Simulation summary

- (110) surface of molybdenum with a 2×1 superstructure of oxygen in threefold hollows at half-monolayer coverage, N atom (in C6H18N3Ti; bonded to 2 C and Ti; one of 2 alike) of the adsorbed product of the step Ti(NMe2)4 → Ti(NMe2)3* + NMe2*, coverage 0.89 per nm²: RPBE ΔSCF on r2SCAN+rVV10 geometries (remark: not checked against measurements; the product may have lower forms) N 1s binding energy shift with respect to N bound to 2 C and one Ti in gas-phase TDMAT (work function of the adsorbate-free surface added) -0.05 eV
- β-Si3N4 (space group P6_3/m, #176), As-on-Si substitution, charge -3, atom: N with 2 Si at 1.70 to 1.71 Å and 1 As at 1.95 Å, 1.8 Å from the defect: r2SCAN ΔSCF (remark: such values missed their lab check) N 1s XPS chemical shift vs. the equivalent site in the defect-free crystal -2.23 eV, N 1s XPS chemical shift vs. the mean of all nitrogen sites in the defect-free crystal -2.13 eV, N 1s initial-state CLS vs. the equivalent site in defect-free bulk -1.80 eV, core-hole screening component of the nitrogen 1s XPS chemical shift vs. the same crystallographic site in the defect-free crystal -0.43 eV
- hydroxylated α-Al2O3(0001) (15.3 bridging OH/nm²), N atom (in C8H24N4Ta; bonded to 2 C and Ta; accepting an H bond from O; one of 4 alike) of the adsorbed product of the step O-H* + Ta(NMe2)5 → O-Ta(NMe2)4* + HNMe2, coverage 0.73 per nm²: HSE06 ΔSCF on r2SCAN+rVV10 geometries (remark: not checked against measurements; the product may have lower forms) core-level N 1s binding-energy shift (relative to N bonded to 2 C and Ta in gaseous Ta(NMe2)5, the mean over its unlike such atoms) -1.12 eV
- amorphous HfO2 surface at a coverage of 6.7 OH per nm², N atom (bonded to 2 C and Si) of intact adsorbed SiH3(NiPr2), coverage 0.84 per nm²: HSE06 ΔSCF on r2SCAN+rVV10 geometries (remark: not checked against measurements; one small patch, and a learned potential made the glass) N 1s core-level shift (CLS) referenced to N coordinated by 2 C and Si in gas-phase SiH3(NiPr2) -0.63 eV
- bare Ru(0001), N atom (bonded to 2 H and C, and to Ru of the surface) of intact adsorbed aniline, coverage 0.99 per nm²: RPBE ΔSCF on r2SCAN+rVV10 geometries (remark: not checked against measurements) core-level N 1s binding-energy shift (relative to N bonded to 2 H and C in gaseous aniline, after adding the adsorbate-free surface's work function) 0.17 eV
- SiO2 (amorphous, dried, strained and exposed Si, free OH: 1.4/nm²), N atom (in C4H12NSi; bonded to 2 C and Si; accepting an H bond from O) of reacted SiH2(NEt2)2 (split into C4H12NSi (on O) and C4H10N (on Si)), coverage 0.69 per nm²: PBEsol ΔSCF on r2SCAN+rVV10 geometries (remark: not checked against measurements; one small patch, and a learned potential made the glass; the surface is metastable, as it has a lower form; other products may be lower) core-level N 1s binding-energy shift (relative to N bonded to 2 C and Si in gaseous SiH2(NEt2)2) 0.63 eV
- wurtzite GaN (space group P63mc), Al on Ga's site next to O on N's site, charge +1, atom: N with 1 Al at 1.87 Å and 3 Ga at 1.96 to 1.97 Å, 1.9 Å from the defect: r2SCAN ΔSCF (remark: such values missed their lab check) change in nitrogen 1s binding energy from its perfect-crystal value 0.34 eV, initial-state N 1s binding-energy shift with respect to the pristine crystal 0.21 eV, final-state relaxation contribution to the N 1s BE shift from the perfect-lattice value 0.13 eV
- Si4O5N2 on Si(001), N atom (bonded to 1 H at 1.05 Å and 3 Si at 1.84 to 1.89 Å; bonded to the added H; 0.1 Å into the amorphous Si4O5N2 from the interface) at interstitial H (charge +1; at the interface) in a stack: HSE06 ΔSCF (remark: atoms' shifts narrowly missed their lab check; one small model of the interface) N 1s BE shift vs. the same atom without the defect 2.40 eV
- 2H-AlN, N self-interstitial neighboring the N self-interstitial, charge +2, atom: N with 2 N at 1.28 to 1.37 Å and 1 Al at 1.87 Å, part of the defect: HSE06 ΔSCF on r2SCAN geometries (remark: such values missed their lab check) change in nitrogen 1s binding energy from its perfect-crystal value 5.99 eV
- bare TiN(100), N atom (bonded to 2 C and Zr, and to Ti of the surface; N-C 1.46 Å, N-Zr 2.20 Å, N-surface Ti 2.27 Å) of intact adsorbed ZrCp(NMe2)3, coverage 0.86 per nm²: r2SCAN ΔSCF on r2SCAN+rVV10 geometries (remark: not checked against measurements) N 1s binding energy shift relative to N bonded to 2 C and Zr in gas-phase CpZr(NMe2)3, with the work function of the adsorbate-free surface added -0.90 eV, initial-state part of the N 1s shift (relative to N bonded to 2 C and Zr in gaseous ZrCp(NMe2)3, after adding the adsorbate-free surface's work function) 1.06 eV, final-state (screening) part of the N 1s shift (relative to N bonded to 2 C and Zr in gaseous ZrCp(NMe2)3, after adding the adsorbate-free surface's work function) -1.96 eV
- Al0.25Ga0.75N grown pseudomorphically on GaN(0001), N atom (bonded to 1 Al at 1.91 Å and 3 Ga at 1.95 Å; 5.1 Å from the defect's centre; 4.2 Å into the Al0.25Ga0.75N from the interface at the N face (000-1) of GaN) at an N vacancy (charge +1; 0.9 Å into the GaN from the interface at the N face (000-1) of GaN) in a stack: HSE06 ΔSCF (remark: atoms' shifts narrowly missed their lab check; one small model of the interface; the alloy is an ordered stand-in) N 1s BE shift vs. the same atom without the defect 0.37 eV
- Cu(111) (clean surface), N atom (in C6H18N3Ti; bonded to 2 C and Ti; one of 3 alike) of the adsorbed product of the step Ti(NMe2)4 → Ti(NMe2)3* + NMe2*, coverage 1.14 per nm²: r2SCAN ΔSCF on r2SCAN+rVV10 geometries (remark: not checked against measurements; the product may have lower forms) N 1s binding energy shift with respect to N bound to 2 C and one Ti in gas-phase TDMAT (work function of the adsorbate-free surface added) 0.08 eV, initial-state part of the N 1s shift (relative to N bonded to 2 C and Ti in gaseous Ti(NMe2)4, after adding the adsorbate-free surface's work function) 1.99 eV, final-state (screening) part of the N 1s shift (relative to N bonded to 2 C and Ti in gaseous Ti(NMe2)4, after adding the adsorbate-free surface's work function) -1.91 eV
- baddeleyite (ZrO2), vacancy on the O sublattice neighboring a N-on-O substitution, charge -1, on the O site with 4 Zr at 2.15 to 2.27 Å, atom: N with 4 Zr at 2.10 to 2.23 Å and 2 O at 2.58 to 2.69 Å, part of the defect: HSE06 ΔSCF on r2SCAN geometries (remark: such values missed their lab check) ΔE_B(N 1s) relative to N_O (q = -1) 0.06 eV
- O-covered Ir(111) (0.25 ML, fcc sites, 2×2), N atom (bonded to 2 C and Ta; N-C 1.40 to 1.46 Å, N-Ta 2.07 Å; one of 3 alike) of intact adsorbed Ta(NMe2)5, coverage 0.98 per nm²: RPBE ΔSCF on r2SCAN+rVV10 geometries (remark: not checked against measurements; at best metastable, as a reacted form is lower) core-level N 1s binding-energy shift (relative to N bonded to 2 C and Ta in gaseous Ta(NMe2)5, 1.44, 1.45 and 2.03 Å from its heavy neighbours, after adding the adsorbate-free surface's work function) 0.54 eV
- bare cubic TaN(100), distorted, N atom (bonded to 2 Ta of the surface) of reacted NF3 (split into N (on Ta) and 3 × F (on Ta)), coverage 0.65 per nm²: PBEsol ΔSCF on r2SCAN+rVV10 geometries (remark: not checked against measurements; the thin slab distorts; the surface is metastable, as it has a lower form; the slab is probably too thin, so it may be 0.4 eV off; other products may be lower) ΔBE(N 1s) vs. N bonded to 3 F in gas-phase NF3, after adding the work function Φ of the adsorbate-free surface -14.05 eV
- bare W(110), N atom (in C8H23N4Zr; bonded to 2 C and Zr, and to 2 W of the surface) of reacted Zr(NMe2)4 (split into C8H23N4Zr (on W) and H (on W)), coverage 0.88 per nm²: r2SCAN ΔSCF on r2SCAN+rVV10 geometries (remark: not checked against measurements; other products may be lower) N 1s photoemission binding-energy shift ΔE_b from the N site bonded to 2 C and Zr in the gas-phase TDMAZr precursor, corrected by adding the surface's pre-adsorption work function 1.11 eV, initial-state part of the N 1s shift (relative to N bonded to 2 C and Zr in gaseous Zr(NMe2)4, after adding the adsorbate-free surface's work function) 3.73 eV, final-state (screening) part of the N 1s shift (relative to N bonded to 2 C and Zr in gaseous Zr(NMe2)4, after adding the adsorbate-free surface's work function) -2.62 eV
- BN (space group F-43m, #216), C-on-N substitution, charge -1, atom: N with 4 B at 1.54 to 1.59 Å, 2.6 Å from the defect: r2SCAN ΔSCF (remark: such values missed their lab check) change in nitrogen 1s binding energy from its perfect-crystal value -0.83 eV, initial-state N 1s binding-energy shift with respect to the pristine crystal -0.82 eV, final-state relaxation contribution to the N 1s BE shift from the perfect-lattice value -0.01 eV
- clean (010)-oriented NiSi surface (Pnma convention, b shorter than a and c), N atom (bonded to 2 H, and to Si of the surface) of intact adsorbed NH2, coverage 0.89 per nm²: RPBE ΔSCF on r2SCAN+rVV10 geometries (remark: not checked against measurements; the thin slab distorts; the surface is metastable, as it has a lower form) ΔBE(N 1s) vs. N bonded to 3 H in gas-phase NH3, after adding the work function Φ of the adsorbate-free surface -3.08 eV
- CoSi2(111) without adsorbates, its outer trilayer consisting of one Co plane between two Si planes, N atom (in C3H10AlN; bonded to 3 C and Al) of reacted AlH3(NMe3) (split into C3H11AlN (on Co and Si) and H (on Co)), coverage 0.91 per nm²: r2SCAN ΔSCF on r2SCAN+rVV10 geometries (remark: not checked against measurements; other products may be lower; the hole is probably overscreened in this small cell) core-level N 1s binding-energy shift (relative to N bonded to 3 C and Al in gaseous AlH3(NMe3), after adding the adsorbate-free surface's work function) 0.06 eV, final-state (screening) part of the N 1s shift (relative to N bonded to 3 C and Al in gaseous AlH3(NMe3), after adding the adsorbate-free surface's work function) -1.77 eV
- rutile SnO2, Nb-on-Sn substitution neighboring a N-on-O substitution, charge 0, atom: N with 1 Nb at 1.86 Å and 2 Sn at 2.08 to 2.11 Å, part of the defect: r2SCAN ΔSCF (remark: such values missed their lab check) ΔE_B(N 1s) relative to N_O (q = -1) 1.11 eV, initial-state N 1s binding-energy shift with respect to the N_O defect with charge -1 1.23 eV, core-hole screening contribution to the N 1s binding-energy shift with respect to substitutional N_O with charge -1 -0.12 eV
- bare NiAl(110), N atom (bonded to 2 C and Zr, and to Al of the surface; one of 2 alike) of intact adsorbed Zr(NMe2)4, coverage 1.08 per nm²: PBEsol ΔSCF on r2SCAN+rVV10 geometries (remark: not checked against measurements) N 1s photoemission binding-energy shift ΔE_b from the N site bonded to 2 C and Zr in the gas-phase TDMAZr precursor, corrected by adding the surface's pre-adsorption work function 0.07 eV
- Rh(111) (clean surface), N atom (in C8H24N4Ta; bonded to 2 C and Ta; N-C 1.44 Å, N-Ta 2.06 Å) of reacted Ta(NMe2)5 (split into C8H24N4Ta (on Rh) and C2H6N (on Rh)), coverage 1.01 per nm²: PBEsol ΔSCF on r2SCAN+rVV10 geometries (remark: not checked against measurements; other products may be lower; the hole is probably overscreened in this small cell; a charge-transfer final state, so the main line may lie higher) ΔE_B(N 1s) relative to the site-averaged E_B of N bound to 2 C and Ta in PDMAT vapor, after adding the adsorbate-free surface's work function 0.34 eV
- Si3N4-covered Si(001), N atom (bonded to 3 Si at 1.78 to 1.84 Å; 2.4 Å from the defect's centre; 2.5 Å into the amorphous Si3N4 from the interface) at an N vacancy (charge -1; 3.3 Å into the amorphous Si3N4 from the interface) in a stack: PBEsol ΔSCF on HSE06 geometries (remark: atoms' shifts narrowly missed their lab check; one small model of the interface) N 1s BE shift vs. the same atom without the defect -1.72 eV, initial-state component of the N 1s CLS vs. the same atom in the defect-free cell -1.70 eV, final-state contribution to the N 1s core-level shift relative to the same atom without the defect -0.02 eV
- monoclinic ZrO2(010) sandwiched between TiN(001) electrodes with an excess of 5.5 O atoms/nm², N atom (bonded to 5 Ti at 2.03 to 2.27 Å; 3.1 Å from the defect's centre; in the electrode's outer plane) at interstitial O (1.8 Å into the monoclinic ZrO2(010) from the electrode's outer plane) in a stack: r2SCAN ΔSCF (remark: atoms' shifts narrowly missed their lab check; one small model of the interface; includes a wider rearrangement of the stack) N 1s BE shift vs. the same atom without the defect -0.17 eV